First-principles data

crystal  symmetry  method  formation enthalpy [eV per atom]
Al6P2As3Sb  P-4m2  DFT-HSE06  -0.58